With MACE-MPA-0 (machine-learned potential), we obtain for RuNiPtIn (No. 216) a lowest optical phonon frequency at Γ (imaginary shown as negative) of 106.4 cm⁻¹.